Simulation summary

## vanadium tin antimonide (V<sub>6</sub>SnSb) in Pm-3
r²SCAN results
T<sub>c</sub> (μ* = 0.10): 15 K
T<sub>c</sub> (μ* = 0.16): 10 K

## MgAlSi in Pnma
r²SCAN results
T<sub>c</sub> (μ* = 0.10): 0.57 K
T<sub>c</sub> (μ* = 0.16): 0.00 K

## Rb2Hg7 in P-3m1
PBEsol + spin-orbit coupling results
T<sub>c</sub> (μ* = 0.10): 1.6 K
T<sub>c</sub> (μ* = 0.16): 0.87 K

## tungsten silicide (WSi) in P4/nmm
PBEsol + spin-orbit coupling results
T<sub>c</sub> (μ* = 0.10): 0.00 K
T<sub>c</sub> (μ* = 0.16): 0.00 K